First-principles data

Task: estimate the r2SCAN+rVV10 result for a surface Cu atom (bonded to 9 Cu, and to N of the adsorbate; 0.2 Å above the adsorbate-free surface's top heavy atom) beside intact adsorbed BuNH2 on clean Cu(111) (coverage 1.14 per nm²).
Answer: shortest bond length Cu-Cu 2.54 Å, longest bond length Cu-Cu 2.60 Å and bond length Cu-N (to the adsorbate) 2.10 Å